- Σ25 (430)[001] symmetric tilt grain boundary in CsCl-type RhAl: r2SCAN + Landauer transport (remark: this method missed its lab check on pure metals' clean boundaries) RA product 2.01 fΩ m², mean electron reflectance 45.7 %, Landauer conductance per unit area 0.2279 ×10¹⁵ S/m²